According to PBEsol, TlCuF3 in I4/mcm has a lowest zone-centre optic mode frequency (negative when imaginary) of 52.27 cm^-1.

According to PBEsol, RuCo₂Rh₃Al₆ in Pmm2 has a transverse sound velocity v_t of the polycrystalline aggregate of 4.014 km/s and a Debye temperature from elastic constants of 571.3 K.

At the vdW-DF3-opt2 level, the (001) surface of YScIr in Pnma (4.3 Å film) shows a workfunction of 3.01 eV.

At the HSE06 level, Ga₅Ge(100) surface in Cmmm (11.7 Å thin film) shows a calculated bandgap energy of 0.00 eV.

At the PBEsol level, MgRuO₄ in P2/c shows a volume per atom of 10.6 Å3/atom.

At the MACE-MPA-0 (machine-learned potential) level, Au₅CuSn₆ in P3̄1m shows a modulus of rigidity (Hill average) of 16.31 GPa, a Young's modulus (Voigt–Reuss–Hill average) of 45.55 GPa, an elastic stiffness constant C11 of 90.88 GPa, an elastic stiffness constant C12 of 70.48 GPa, an elastic stiffness constant C13 of 53.66 GPa and an elastic stiffness constant C33 of 126.1 GPa.

According to HSE06, Rh₃IrGe₄ in Pm has an average DOS within approximately ±0.4 eV of the Fermi level of 0.360 states/eV per atom.

According to HISS, a sheet of Pd2Te2SeS in P3m1 (1 layer) has a calculated bandgap energy of 0.00 eV.

According to SG4, HfZrTiPd2Ni2As4 in Pm has a volume per atom of 16.1 Å3/atom.

According to PBEsol, TaFeCoGa in F4̄3m has a lattice constant a of 5.860 Å, a ρ_calc of 12.06 g/cm³, an average nearest-neighbor distance of 2.538 Å and a mean interatomic distance between tantalum and its 8 nearest neighbouring atoms of 2.538 Å.

At the optB86b-vdW level, a neutral Mg-site vacancy in CsRbMgSn in Amm2 (32-atom supercell) (remark: doubtful: the moment doesn't fit the electron count, so bands are partly filled on this k-mesh) shows a net spin magnetic moment per cell of 0.978 μ_B and a largest local spin magnetic moment μ_spin of 0.218 μ_B.

According to PBEsol, Y₂Ge₅(100) surface in Pmmn (7.8 Å thin film) has a surface energy γ of 1.05 J/m².

According to MACE-MPA-0 (machine-learned potential), CrNi₅(110) surface in P4/mmm (3.5 Å thin film) has a surface energy γ of 2.25 J/m².

At the PBEsol level, the (100) surface of CeOBiS2 in P4/nmm (8.0 Å film) (remark: doubtful) shows an average DOS within approximately ±0.2 eV of the Fermi level of 1.657 states/eV per atom.

According to GAM, Ru₄Al₇Sb in P1̄ (dopants close together) (remark: doubtful: it includes the strain energy of another functional's geometry) has a pair interaction energy E_int (negative values indicate attraction) of -0.165 eV.

At the MS0 level, an Ir atom occupying a Co lattice site in MgTaRuCo in F4̄3m (1 out of 8) (remark: doubtful: it includes the strain energy of another functional's geometry) shows a substitution energy of -1.02 eV.

At the HISS level, ordered Ba₀.₅Sr₀.₅RuTeO₆ in C2 shows a hole effective mass (harmonic mean over directions) of 2.782 m_0, a largest local spin magnetic moment μ_spin of 1.379 μ_B and an E_mix (ref. SrRuTeO₆ and BaRuTeO₆, both P312) of 7.433 meV atom⁻¹.

At the r2SCAN level, Sc₂AsS in R3̄m shows a lattice constant a of 3.782 Å and a c of 18.53 Å.

At the HSE06 level, Sr₂PtIn₆(101̄0) surface in P3̄m1 (22.8 Å thin film) shows a calculated bandgap energy of 0.00 eV.

At the r²SCAN+D4 level, the (100) surface of KAuO2 in Cmcm (4.3 Å film) shows an electron affinity χ of 1.62 eV.

According to LDA, a neutral Mg-site vacancy in MgLa₂YO in P4/mmm (40-atom supercell) has an average DOS within approximately ±0.4 eV of the Fermi level of 0.839 states/eV per atom.

At the PET-OMat-S (machine-learned potential) level, LaNiCuGa(112̄0) surface in R3m (10.5 Å thin film) shows a surface energy γ of 1.12 J/m².

At the LDA level, Ge substituting for Sb (site 1 of 6) in In3Ga4AsSb6 in Cm (1 in 18) shows a calculated HOMO-LUMO gap of 0.000 eV.

According to GAM, the (100) surface of TlNi3O6 in C2/m (9.4 Å film) (remark: doubtful: it includes the strain energy of another functional's geometry) has a surface energy γ of 0.49 J/m².

At the r2SCAN level, Mg8CuAuO10 in P4/m (remark: doubtful: the cell and its end members may not have kept one structure) shows an E_mix (ref. Mg₄CuO₅ and Mg₄AuO₅, both I4/m) of 13.77 meV atom⁻¹.

At the r2SCAN level, MgY₃Ir₂RhZn₂(010) surface in Amm2 (18.5 Å thin film) shows a workfunction of 2.90 eV.

At the HSE06 level, PbCd2STe2 in P3m1 shows a calculated width of the largest electronic gap close to E_F of 1.538 eV and a calculated HOMO-LUMO gap of 1.538 eV.

According to PET-OMat-S (machine-learned potential), ordered Ba₀.₅Ca₀.₅Ni₂Ge in P6̄m2 has an elastic stiffness constant C44 of 14.69 GPa, a Voigt-Reuss-Hill Poisson ratio ν_VRH of 0.303, a polycrystalline P-wave velocity of 4.272 km/s, a transverse sound velocity v_t of the polycrystalline aggregate of 2.270 km/s and a Debye temperature from elastic constants of 281.7 K.

According to LDA+SOC, a Mg atom occupying a Ta lattice site (6-fold site) in Ta₄AlC₃ MAX phase (12.5% Mg-doped) has an average DOS within approximately ±0.4 eV of the Fermi level of 0.260 states/eV per atom.

At the GW (G0W0 from PBEsol) level, MgLaNO in Pca21 shows a calculated bandgap energy of 2.46 eV.

According to HSEsol, the (11-20) surface of CaAu2Al in R-3m (8.9 Å film) (remark: doubtful: it includes the strain energy of another functional's geometry) has a surface energy γ of 1.13 J/m².

At the rMS-RPBEl level, Hf substituting for Zr (next to 6 N) in Zr3Ti3C2N4 in Pmm2 (16.7% Hf) shows an average DOS within approximately ±0.4 eV of the Fermi level of 0.327 states/eV per atom.